| Compound | Space group | System | Functional | Remark | Result | lab value |
|---|---|---|---|---|---|---|
| Na₆SiWO₈ | P2, #3 | under biaxial strain of +1% in the (100) plane | PET-OMAD-S (machine-learned potential) | - | strain-induced change in total energy 0.949 meV/atom; avg. in-plane stress (+ = tension) 1.272 GPa | - |
| ordered Al₀.₅Ga₀.₅N | P3m1, #156 | ε_[11̄00] = -1.5%, uniaxial | DFT-PBE | - | electron band mass 0.23 m₀ | - |
| GdNi₅ | P6/mmm, #191 | ε_[112̄0] = +3%, uniaxial | LDA+U | - | net spin moment 0.99 μ_B/atom | unstrained GdNi5 (CaCu5 type, P6/mmm): saturation moment per atom = 1.02 μB |
| Sb₄S₃SeTe₂ | - | nanosheet, uniaxial strain of +1% parallel to the shortest primitive vector | DFT-PBEsol | doubtful | ionization potential (IP) 5.23 eV | - |
| AgCo₇O₈ | R3̄m, #166 | - | AM05 | - | largest local spin magnetic moment μ_spin 2.369 μ_B | - |
| Hf3Zr2TiN6 | Cm | - | RPBE | doubtful: it includes the strain energy of another functional's geometry | enthalpy of formation -1.72 eV per atom | - |
| WMoS₂Te₂ | P6̄m2, #187 | ε_[0001] = +1%, uniaxial | DFT (LDA) | - | computed bandgap energy 0.00 eV | - |
| SrLa₂HfO₆ | P2₁/c, #14 | +3.6% shear deformation between [001] and [010] | DFT (LDA) | - | nearest-neighbor distance averaged over all atoms 2.148 Å; shortest Hf–X distance (X in the first shell) 2.033 Å; largest Hf–ligand distance in the first coordination shell 2.097 Å | - |
| FeMnB₈ | P2/m, #10 | - | DFT-PBEsol | - | ρ 4.606 g/cm³; nearest-neighbor distance averaged over all atoms 1.764 Å; unit-cell parameter a 4.527 Å; lattice parameter b 2.966 Å; lattice parameter c 5.296 Å; angle β between the conventional lattice vectors a and c 90.05 deg | - |
| TiMoSe2Te2 | - | sheet | MACE-MPA-0 (machine-learned potential) | doubtful: it relaxed to a cell whose proportions differ from the given one's by over 8% | enthalpy of formation -0.65 eV per atom | - |
| cubic TlBr | Pm3̄m, #221 | - | DFT (LDA) | - | enthalpy of formation -0.97 eV per atom | formation enthalpy = -173.2 kJ/mol, or -0.8975 eV/atom (298.15 K) |
| Ga₂AlN₃ | R3, #146 | under biaxial strain of +1.2% in the (0001) plane | DFT-PBE | without LO-TO splitting | highest phonon wavenumber at q = 0 (without LO–TO splitting) 667 cm^-1 | - |
| SrSnBi2 | I4/mmm | -0.8% uniaxial strain along [110] | PET-OMAD-S (machine-learned potential) | - | strain-induced change in total energy 0.329 meV/atom; σ_uniaxial (tensile > 0) -0.438 GPa | - |
| K₃NaSe₂O₈ | P3̄m1, #164 | using the K₃NaS₂O₈ cell parameters | SevenNet-0+D3(BJ) (machine-learned potential) | - | elastic modulus C44 19.22 GPa; νH 0.297; polycrystalline longitudinal sound velocity 4.985 km s⁻¹; vt (polycrystal) 2.678 km s⁻¹; Debye temperature from elastic constants 364.2 K | - |
| PtSe₂ | - | nanosheet | DFT-r2SCAN | - | conduction band minimum below the vacuum level 4.37 eV | - |
| Y₃LuO₆ | Cm, #8 | - | DFT-PBE | - | enthalpy of formation -3.56 eV per atom | - |